Calculated properties

At the r2SCAN+rVV10 level, a Be atom occupying a Ge lattice site in ordered GeSe0.75S0.25 (P-1, no. 2) (ordered alloy, Wyckoff position 2i with 1 S and 2 Se neighbors at an average distance of 2.53 Å) shows a Bader charge of the Be atom in charge state 0 of 1.65 e.